compound; symmetry; case; method; remark; result
NaAgGa2S4; I-4; -; MACE-MPA-0+D3(BJ) (machine-learned potential); without LO-TO splitting; top zone-centre optical mode 358 cm^-1
Sc3RuLiAg; I4/mmm; -; r2SCAN; -; "crystallographic density Dx 5.161 g/cm^3; average nearest-neighbor distance 2.846 Å; cell length a 4.630 Å; c-axis lattice parameter 21.06 Å; mean separation ⟨d⟩ between silver and its 14 closest neighbors 3.151 Å; mean separation ⟨d⟩ between lithium and its 14 closest neighbors 3.141 Å"
Sr3CaSe4; Cmmm; -; PBEsol; -; formation energy per atom -2.06 eV per atom
Sb2SnSe5; P1; -1.6% biaxial strain in the (001) plane; r2SCAN+D3(BJ); without LO-TO splitting; top zone-centre optical mode 250 cm^-1
KNaSe6At2; R3; -; PBEsol; -; mean atomic volume 38.5 Å3/atom
Ca2ScAg3; P4/mmm; -; PET-OMat-S (machine-learned potential); -; "arithmetic mean of the Voigt and Reuss shear moduli 18.41 GPa; E_VRH 48.68 GPa; C11 62.51 GPa; C12 39.58 GPa; C13 34.95 GPa; C33 66.94 GPa"
HfSnSe2Te2; P-3m1; -; rev-vdW-DF2; without LO-TO splitting; top zone-centre optical mode 232 cm^-1
RuRh2; P-3m1; -; r2SCAN; -; "crystallographic density Dx 12.44 g/cm^3; average nearest-neighbor distance 2.653 Å; cell length a 2.682 Å; c-axis lattice parameter 6.574 Å; average nearest-neighbor distance at the 12-coordinate Ru site 2.668 Å"
Al5NP3As; Imm2; -; HSE06; -; computed min. direct gap 1.934 eV
Fr2TlGaCl6; Fm-3m; -; r2SCAN; -; "lowest zone-center optical phonon frequency (negative if imaginary) 33.78 cm^-1; average electronic part of the relative permittivity 3.286; static refractive index n(0) averaged over directions 1.813; birefringence n∥ − n⊥ relative to the optic axis 0.000"
RbKLi2Se2; P4mm; -3% biaxial strain in the (110) plane; PBEsol+D3(BJ); -; mean atomic volume 22.4 Å3/atom
YScInN3; P3m1; -; PET-OMAD-S (machine-learned potential); -; lowest zone-center optical phonon frequency (negative if imaginary) 106.7 cm^-1
Sr2SeI2; P-3m1; -; rVV10; -; formation energy per atom -2.07 eV per atom
C15 Laves phase BaPd2; Fd-3m; -; r2SCAN+rVV10; -; mean atomic volume 21.0 Å3/atom
Mg3STe2; Imm2; -; PBEsol; -; mean atomic volume 29.3 Å3/atom
CsKBaMnBr6; P3m1; -; r2SCAN; -; mean atomic volume 40.9 Å3/atom
YZr3; P4/mmm; -; r2SCAN; -; mean atomic volume 25.5 Å3/atom
InAl3AsP3; R3m; -; PET-OMAD-S (machine-learned potential); -; mean atomic volume 22.2 Å3/atom
ZrCuSn; P6_3mc; -; r2SCAN; without LO-TO splitting; top zone-centre optical mode 211 cm^-1
NiC2N2SeS; Cm; -; HSE06; -; computed band gap 2.31 eV
RhPdZn2; P4/mmm; -; HSE06; -; computed band gap 0.00 eV
Pb4CdSTe4; R3m; -; HSE06; -; effective mass of electrons 0.18 mₑ
AgCu2AsTe4; I-42m; -; HSE06; doubtful; computed band gap 0.29 eV
SrZrPt2; P4/mmm; -; r2SCAN; -; formation energy per atom -0.99 eV per atom